First-principles data

When Au₂CaPd (P4/mmm) is calculated with DFT (r2SCAN), the plasma frequency is 5.30 eV, the rms Fermi velocity is 9.05 ×10⁵ m/s, the resistivity times mean free path is 17.8 ×10⁻¹⁶ Ω m², the lowest plasma frequency is 4.15 eV, the highest plasma frequency is 5.79 eV and the resistivity times mean free path along best axis is 16.0 ×10⁻¹⁶ Ω m².